{"formula": "Ru1 Si1 Ti1", "sg": "Pnma", "case": "arsenic on the silicon site, 1 in 8", "xc": "SevenNet-0 (machine-learned potential)", "substitutional energy [eV]": 0.3}
{"formula": "Al4 Mo1", "sg": "P1", "case": "cadmium on the aluminum site (site 2 of 7), 1 in 24", "xc": "r²SCAN", "substitutional energy [eV]": 1.6}
{"formula": "BeZn7Te8", "sg": "Amm2", "case": "Al substituting for Zn (site 1 of 4), 1 in 14", "xc": "HSE", "remark": "doubtful: it includes the strain energy of another functional's geometry", "substitutional energy [eV]": 1.7}
{"formula": "LuCuAs2", "sg": "P4/nmm", "case": "Mn substituting for Cu, 1 in 8", "xc": "r2SCAN+rVV10", "remark": "doubtful: it includes the strain energy of another functional's geometry", "substitutional energy [eV]": -0.5}
{"formula": "B1 Pt3", "sg": "P6_322", "case": "phosphorus on the boron site, 1 in 6", "xc": "SCAN", "remark": "doubtful: it includes the strain energy of another functional's geometry", "substitutional energy [eV]": -0.1}
{"formula": "O7 Sn2 Sr3", "sg": "Cmcm", "case": "rubidium on the strontium site (5-fold site), 1 in 6", "xc": "GGA-PBEsol", "substitutional energy [eV]": 4.9}
{"formula": "KBe2BO3F2", "sg": "R32", "case": "Rb substituting for K, 1 in 4", "xc": "GGA-PBEsol", "substitutional energy [eV]": 0.0}
{"formula": "Ge1 Sb2 Ti5", "sg": "C2/c", "case": "silicon on the germanium site, 1 in 4", "xc": "LDA", "remark": "doubtful: it includes the strain energy of another functional's geometry", "substitutional energy [eV]": -0.3}